Calculated properties

As measured, NpNi2 (Fd-3m) has a saturation moment per atom of 0.367 μB (Laves phase, polycrystal, 5 K, extrapolated to saturation). Within HISS, cubic Laves phase NpNi<sub>2</sub> is found to have a net magnetization of 1.35 μB per atom. Within SOGGA, Fe2 O2 Sc1 Y5 [Amm2] (remark: doubtful: the run may have ended in a false, metastable or unconverged electronic or spin state) is found to have a net magnetization of 0.01 μB per atom. copper(II) molybdate (CuMoO<sub>4</sub>) [P4/nbm] was studied in WC, where its net magnetization equals 0.16 μB per atom. F5 K1 Mn1 Rb1 [Pmmm] was studied in LDA+U, where its net magnetization equals 0.50 μB per atom. Within HSE, Au1 Mn2 Ni2 [P4/mbm] (on the lattice of Ti2Ni2Au) is found to have a net magnetization of 1.93 μB per atom. Within PBEsol+U+SOC, Sc2IrCrO8 [Cmmm] is found to have a net magnetization of 0.18 μB per atom. Within WC, Cu2FeAlO4 [P-3m1] is found to have a net magnetization of 0.12 μB per atom. Within vdW-DF2, Bi2 Ni9 Zn1 [P4/mmm] is found to have a net magnetization of 0.04 μB per atom. Within r²SCAN, Co3 Ni4 [I4/mmm] (+1.6% uniaxial strain along [001]) is found to have a net magnetization of 1.17 μB per atom. Co3 Fe1 Ni6 Ru4 [Pm] was studied in GGA-PBEsol, where its net magnetization equals 0.44 μB per atom. Within GGA-PBEsol, C1 Ho2 N2 O2 [P-3m1] is found to have a net magnetization of 1.14 μB per atom. Ag1 Co1 Nb4 W2 [R-3m] (on the lattice of Nb4W2CoCu) was studied in GGA-PBEsol, where its net magnetization equals 0.12 μB per atom.